DFT results

Br₂ClK (C2/m, #12); r²SCAN+rVV10; mass per unit volume 2.87 g/cm³; cohesive energy 2.42 eV atom⁻¹
ordered LaI₁.₅Cl₁.₅ (P-6, #174); HSE06 with spin-orbit coupling; valley splitting energy at the top of the valence band with the HSE06 hybrid functional 0.000 meV
C₃Sc₄ (I-43d, #220), temperature: 600, bands: hse06, carriers: electrons, doping: 19; strained cells' stresses (r²SCAN); longitudinal elastic constant cl (input to AMSET) 212 GPa
BLiO₂ (I-42d, #122); HSE06; magnetization M 0.0 Bohr magnetons per atom
Ra2LuAsO6 (Fm-3m); r2SCAN; E_f -2.7 eV atom⁻¹
Cl₄SW (P-1, #2); HSE06; calculated band gap Eg 2.8 eV
BNb₂O₁₄P₃ (P1, #1); r2SCAN (remark: without LO-TO splitting); highest-frequency Γ mode without LO–TO splitting 1241 cm^-1
Bi₂Rh₃Tl (P6/mmm, #191); r²SCAN+rVV10; E_f -0.1 eV atom⁻¹